First-principles data

## I6InY (space group C2)
HSE06+D3 results
calculated smallest direct gap: 2.671 eV

## AgMg6Rh(100) slab (space group I4/mmm), 11.4 Å slab
DFT-r2SCAN results
surface energy: 0.99 J/m2